Computed values

Crystal, Symmetry, Theory, Result
C9H7NS, P212121, r2SCAN+rVV10, electron density of states mass 9.1 m_e; effective density of conduction states at 300 K 6.9e+20 per cm³; distance to the next conduction band 0.00 eV; hole mass 20 m_e; hole density of states mass 17 m_e; effective density of valence states at 300 K 1.8e+21 per cm³
TiLi4Te3O12, "P2, monoclinic", r²SCAN, electron density of states mass 6.4 m_e; effective density of conduction states at 300 K 4.1e+20 per cm³; distance to the next conduction band 0.25 eV; hole mass 3.8 m_e; hole density of states mass 5.2 m_e; effective density of valence states at 300 K 3e+20 per cm³
Na2GeP2, "Ibam, orthorhombic", r²SCAN, electron density of states mass 1.1 m_e; effective density of conduction states at 300 K 2.8e+19 per cm³; distance to the next conduction band 1.28 eV; hole mass 1.5 m_e; hole density of states mass 2.8 m_e; effective density of valence states at 300 K 1.2e+20 per cm³
RuAg6F12, "R-3, rhombohedral", r²SCAN, electron density of states mass 20 m_e; effective density of conduction states at 300 K 2.2e+21 per cm³; distance to the next conduction band of its spin 0.17 eV; hole mass 23 m_e; hole density of states mass 23 m_e; effective density of valence states at 300 K 2.7e+21 per cm³
Sr11C2N10, "P42/mnm, tetragonal", r²SCAN, electron density of states mass 0.47 m_e; effective density of conduction states at 300 K 8e+18 per cm³; distance to the next conduction band 0.38 eV; hole mass 3.0 m_e; hole density of states mass 4.9 m_e; effective density of valence states at 300 K 2.7e+20 per cm³
InCuI2Br2, "P1, triclinic", r2SCAN+rVV10, electron density of states mass 0.40 m_e; effective density of conduction states at 300 K 6.4e+18 per cm³; distance to the next conduction band 2.10 eV; hole mass 2.5 m_e; hole density of states mass 3.1 m_e; effective density of valence states at 300 K 1.4e+20 per cm³
Cs2Ca2BiAs, P4mm, r2SCAN+rVV10, electron density of states mass 0.22 m_e; effective density of conduction states at 300 K 2.5e+18 per cm³; distance to the next conduction band 0.12 eV; hole mass 2.2 m_e; hole density of states mass 6.0 m_e; effective density of valence states at 300 K 3.6e+20 per cm³
ScAuO3, "Cmmm, orthorhombic", r²SCAN, electron density of states mass 4.7 m_e; effective density of conduction states at 300 K 2.6e+20 per cm³; distance to the next conduction band 1.97 eV; hole mass 2.2 m_e; hole density of states mass 3.0 m_e; effective density of valence states at 300 K 1.3e+20 per cm³